Calculated properties

HSE06 predicts that the (1 1 0) WSnS3Te surface (Imm2, orthorhombic) (t_film = 10.5 Å) (remark: doubtful: this k-mesh is coarse for a metal) has a work function of 5.17 eV.

PBEsol gives the (1 0 0) Ti2IrSi2 surface (P4/mbm, tetragonal) (t_film = 12.2 Å) a work function of 4.26 eV.